DFT results

Compound  Space group  Case  Functional  Remark  Result  measured
triclinic CuSeO<sub>4</sub>  P-1, #2  -  r²SCAN-L  -  calculated largest gap near E<sub>F</sub> 0.987 eV; calculated energy of the lowest unoccupied state relative to the highest occupied state 0.987 eV  -
trigonal MgCa<sub>2</sub>BaSi<sub>2</sub>O<sub>8</sub>  P-3, #147  -  DFT-HSE06  -  calculated largest gap near E<sub>F</sub> 6.935 eV; calculated energy of the lowest unoccupied state relative to the highest occupied state 6.935 eV  -
β-TaNO  P2<sub>1</sub>/c, #14  -  DSH  -  calculated largest gap near E<sub>F</sub> 3.406 eV; calculated energy of the lowest unoccupied state relative to the highest occupied state 3.406 eV  band gap = 2.5 eV (approximate value)
monoclinic Sn<sub>2</sub>Pb<sub>3</sub>SeTe<sub>4</sub>  Cm, #8  -  DFT-HSE06  -  calculated largest gap near E<sub>F</sub> 0.640 eV; calculated energy of the lowest unoccupied state relative to the highest occupied state 0.640 eV  -
monoclinic BaH<sub>2</sub>O<sub>7</sub>Br<sub>2</sub>  C2/c, #15  neutral O interstitial (O<sub>i</sub>), supercell size: 24 atoms  DFT-HSE06  doubtful  calculated largest gap near E<sub>F</sub> 5.867 eV; calculated energy of the lowest unoccupied state relative to the highest occupied state 5.867 eV  -
tetragonal Al<sub>2</sub>B<sub>3</sub>N<sub>5</sub>  I-4m2, #119  Si-for-B substitution (Si<sub>B</sub>) (site 2 of 2), with 16.7% silicon  DFT-HSE06  -  calculated largest gap near E<sub>F</sub> 3.544 eV; calculated energy of the lowest unoccupied state relative to the highest occupied state 0.000 eV  -
bromide of Millon's base (Hg<sub>2</sub>NBr)  -  S-for-Br substitution (S<sub>Br</sub>) (11-fold site), 1 of 8 replaced  DFT-HSE06  -  calculated largest gap near E<sub>F</sub> 0.992 eV; calculated energy of the lowest unoccupied state relative to the highest occupied state 0.000 eV; total magnetic moment per cell 1 μ_B; maximum local spin moment 0.892 μ_B  -
rhombohedral ZnSi<sub>34</sub>C<sub>35</sub>  R3, #146  -  DFT-HSE06  -  calculated largest gap near E<sub>F</sub> 1.953 eV; calculated energy of the lowest unoccupied state relative to the highest occupied state 0.419 eV; maximum local spin moment 0.300 μ_B  -
B8 BaO  -  W-for-Ba substitution (W<sub>Ba</sub>), 1 of 18 replaced  DD-r²SCANH  -  calculated largest gap near E<sub>F</sub> 2.264 eV  undoped BaO (Fm-3m): band gap = 4.2 eV (single crystal)
monoclinic ordered YSc<sub>0.5</sub>In<sub>0.5</sub>N<sub>2</sub>  C2/m, #12  neutral Y monovacancy (V<sub>Y</sub>) (site 2 of 2), supercell size: 32 atoms  DFT-PBEsol  doubtful: the cell isn't fully relaxed  calculated largest gap near E<sub>F</sub> 1.146 eV; calculated energy of the lowest unoccupied state relative to the highest occupied state 0.000 eV  -
monoclinic AgH<sub>3</sub>NBr  P2<sub>1</sub>/m, #11  -  DFT-HSE06  -  calculated largest gap near E<sub>F</sub> 3.820 eV; calculated energy of the lowest unoccupied state relative to the highest occupied state 3.820 eV  -
lonsdaleite Ge  -  -  DFT-HSE06  -  calculated largest gap near E<sub>F</sub> 0.397 eV; calculated energy of the lowest unoccupied state relative to the highest occupied state 0.397 eV  -